At the PBE+D3(BJ) level, MgCdSn2O6 (space group R3, no. 146) shows a computed VBM–CBM gap of 1.80 eV. At the DFT (LDA) level, MoReSSe3 (space group P3m1, no. 156) (at 1 gigapascals) shows a computed VBM–CBM gap of 0.00 eV. At the DFT (r2SCAN) level, CdI2-type PtSe2 (at 1.5 gigapascals) shows a density of electronic states g(E) within roughly 0.2 eV on either side of the Fermi level of 0.194 states/eV per atom. At the vdW-DF-cx level, VNbSe4 (space group P-6m2, no. 187) (-1.6% biaxial strain parallel to (0001)) shows a net magnetization of 0.13 μB per atom.